Computed values

formula	case	theory	remark	result
a Ga vacancy near the interface of pseudomorphic Al0.5Ga0.5N on GaN(0001)	1.6 Å into the GaN from interface 2, the N face, (000-1), of GaN against Al0.5Ga0.5N, at a site bonded to 4 N	r2SCAN	one site in one model; the defect moves or rebonds away from this site; not converged with the cell's size; the same calculation in HSE06 missed its lab check	defect transition level (+3/0) above E$_{V}$ of GaN 0.11 eV
S-substituted N dangling bond with two Si back-bonds near the Si$_{3}$N$_{4}$/polar GaN interfaces	N-face (000$\bar{1}$) GaN/a-Si$_{3}$N$_{4}$ interface 2, 2.5 Å into the Si$_{3}$N$_{4}$	HSE06	one site in one model; a metastable level; this method missed its lab check	defect transition level (+2/+1) above E$_{V}$ of GaN 1.46 eV; defect transition level (+1/0) above E$_{V}$ of GaN 1.45 eV
Ga vacancy near the interface between Al$_{2}$O$_{3}$ and GaN(0001)	depth 0.8 Å in the GaN, Ga-polar (0001) face against Al$_{2}$O$_{3}$, interface 1	TASK	one site in one model; a metastable level in HSE06; a broken-symmetry spin state; the same calculation in HSE06 missed its lab check	defect transition level (0/-1) above E$_{V}$ of GaN 0.55 eV
N vacancy near the interface of SiO$_{2}$ on the polar faces of GaN	depth 1.3 Å in the GaN, Ga-polar (0001) face against SiO$_{2}$, interface 1	HISS	one site in one model; a metastable level in HSE06; the defect moves or rebonds away from this site; includes a wider rearrangement of the stack; an unsure charge correction; the same calculation in HSE06 missed its lab check	defect transition level (+3/+2) above E$_{V}$ of GaN 2.72 eV; defect transition level (+2/+1) above E$_{V}$ of GaN 2.25 eV
near-interface H interstitial at Al$_{2}$SiO$_{5}$ on GaN(0001)	a-Al$_{2}$SiO$_{5}$/GaN(000$\bar{1}$) (N face) interface 2, 2.8 Å into the a-Al$_{2}$SiO$_{5}$, 1 O bonded at q = +1, 1 Al bonded at q = -1	HSE06	one site in one model; not converged with the cell's size; its depth differs with its charge; this method missed its lab check	defect transition level (+1/-1) above E$_{V}$ of GaN 3.17 eV; E$_{c}$ − E(+1/-1), GaN 0.04 eV; ε(+1/-1) − E$_{VBM}$, a-Al$_{2}$SiO$_{5}$ 4.08 eV; energy from the +1/-1 transition level up to the amorphous Al$_{2}$SiO$_{5}$ CBM 1.64 eV
Ga dangling bond (backed by three N) with Si in place of the Ga near the interface of HfO2 on GaN(0001)	depth 0.7 Å in the GaN, Ga-polar (0001) face against HfO$_{2}$, interface 1	TASK	one site in one model; the same calculation in HSE06 missed its lab check	defect transition level (+2/+1) above E$_{V}$ of GaN 1.56 eV; defect transition level (+1/0) above E$_{V}$ of GaN 2.45 eV